DFT results

We ran r²SCAN+rVV10 on a pseudomorphic Ru overlayer on Ir(100) (remark: this method missed its lab check on wetting) and found that its energy per atom to add monolayer 1 from the unstrained bulk metal (negative if it wets) is 0.16 eV, its energy per atom to add monolayer 2 from the unstrained bulk metal is 0.03 eV, its energy per atom to add monolayer 3 from the unstrained bulk metal is 0.14 eV, its change in surface energy from the first monolayer, against the bulk metal is 0.36 J/m², its binding energy per atom of the first monolayer against free atoms (positive if bound) is 6.51 eV and its energy per atom to bury the first monolayer under the substrate's top layer is -0.31 eV. We ran r²SCAN + transition-state theory on hydrogen interstitial (H_i) in a-InGaZnO₄ quenched at a rate of 270 K/ps (168-atom model no. 3) (remark: a learned potential made the glass; the activation energy is too high, to judge by measurements) and found that its log10 of the defect's diffusivity in cm²/s (charge +1, at 100 °C) is -22.0, its log10 of the defect's diffusivity in cm²/s (charge +1, at 200 °C) is -17.7, its log10 of the defect's diffusivity in cm²/s (charge +1, at 300 °C) is -14.8 and its log10 of the defect's diffusivity in cm²/s (charge +1, at 400 °C) is -12.8. When the (375) surface of TiN (space group Fm-3m) (unreconstructed, vicinal to N-ended (111), lowest-energy edge termination in PBEsol at midway chemical potentials, whose least coordinated atom is N with 3 neighbours, with 1 fewer N atom per period than the crystal and its terraces would have) is calculated with PBEsol (remark: not checked against measurements), the surface energy (chemical potentials midway between the pure elements' limits) is 3.01 J/m2. We ran B3LYP-D4/C-PCM with 12 explicit outer waters on [VO₂F(OH)]⁻ dissolved in water (singlet, tetrahedral structure) and found that its mean bond length from V to F is 1.797 Å, its mean bond length from V to oxo is 1.629 Å, its mean bond length from V to hydroxide is 1.794 Å, its number of hydrogen bonds donated to the outer waters is 1 and its number of hydrogen bonds accepted from the outer waters is 5. When an O atom (bonded to C, and to Ir of the surface) of intact adsorbed HCOOH on Ir(111) surface with a 1/4 ML (2×2) oxygen overlayer in fcc hollow sites (θ = 0.98 nm⁻²) is calculated with r²SCAN ΔSCF on r²SCAN+rVV10 geometries, the core-level O 1s binding energy (from the Fermi level, calibrated to one measured line) is 532.15 eV. When Al-substituted m-phase ZrO₂ (P21/c) with an Al cation fraction of 6.25% and a compensating O-vacancy fraction of 1.56% (polar-phase (111) in-plane lattice, ε_∥ = +3%, this phase in its lowest-energy epitaxial orientation, single quasirandom Zr₃₀Al₂O₆₃ supercell) is calculated with r2SCAN (remark: not checked against measurements), the shortest edge of the pseudocubic cell is 5.016 Å, the middle edge of the pseudocubic cell is 5.180 Å and the longest edge of the pseudocubic cell is 5.321 Å. We ran r2SCAN on an In atom (bonded to 6 O; to 5 O without the defect; 2.69 Å from the defect) at interstitial H (charge -1; as a hydroxyl; nearest metals In at 2.7 Å, In at 2.7 Å, In at 2.7 Å, In at 2.8 Å and In at 2.9 Å) in amorphous In-Ga oxide (In:Ga = 3:1) (remark: not checked against measurements; a learned potential made the glass; it may ionize in a larger cell; metals trap two of the electrons, and in HSE06 such forms are almost never as stable as charge +1; without the cell's charged background, about 0.2 eV higher per unit of positive charge; with the core hole its sign may differ) and found that its initial-state In 1s binding-energy shift (relative to its element's mean in the defect-free film) is -0.34 eV and its initial-state In 1s binding-energy shift (relative to the same atom without the defect) is -0.38 eV. When antipolar orthorhombic (Pbca) Hf₀.₅Zr₀.₅O₂ doped with 6.25 cat.% Ti (polar-phase (111) in-plane lattice, ε_∥ = +1%, this phase in its lowest-energy epitaxial orientation, single quasirandom Hf₁₅Zr₁₅Ti₂O₆₄ supercell) is calculated with LDA (remark: not checked against measurements), the calculated band gap (counting any defect levels) is 2.99 eV. When Be-alloyed rock-salt MgO containing 1 Be in place of Mg per 16 formula units ((111) film at -1% biaxial strain, space group Cm, pseudocubic axes a ≤ b ≤ c) is calculated with r²SCAN+rVV10 (remark: not checked against measurements), the lattice constant a is 4.153 Å, the lattice constant b is 4.153 Å, the lattice constant c is 4.166 Å, the volume per formula unit is 17.96 Å³ and the largest deviation of a cell angle from 90° is 0.8 degrees. When the reaction Ti(CH3NCH2)(N(CH3)2)2(Cp)* → Ti(N(CH3)2)2(Cp)* + CH3NCH2* on Al-terminated γ-TiAl(110) is calculated with harmonic transition-state theory on rev-vdW-DF2 (remark: this method missed its lab check on barriers; the program warned about an electronic state), the log10 of the forward rate constant in s⁻¹ (200 °C) is 7.8, the log10 of the forward rate constant in s⁻¹ (300 °C) is 8.5, the log10 of the forward rate constant in s⁻¹ (400 °C) is 8.9 and the log10 of the backward rate constant in s⁻¹ (300 °C, per site at unit coverages) is -2.7. We ran HSE06 on r²SCAN geometries on an O atom (bonded to 2 In and 2 Zn; 3.18 Å from the defect) at an O vacancy holding two H (charge +2; as one H on metal and a hydroxyl; the missing O was bonded to 2 In and 1 Zn; nearest metals Zn at 1.9 Å, In at 2.0 Å, In at 2.3 Å, In at 3.2 Å and In at 3.4 Å) in non-crystalline In-Zn oxide of metal composition In:Zn = 1:1 (remark: such values missed their lab check; a learned potential made the glass) and found that its quadrupole coupling C_Q of ¹⁷O is -2.26 MHz. When a Ga atom (bonded to 4 O at 1.85 to 1.90 Å) in amorphous In-Ga oxide (In:Ga = 1:1) (defect-free, quenched sample 1) is calculated with r2SCAN (remark: such values missed their lab check; a learned potential made the glass), the quadrupole coupling C_Q of ⁷¹Ga is -15.3 MHz and the field-gradient asymmetry η is 0.34.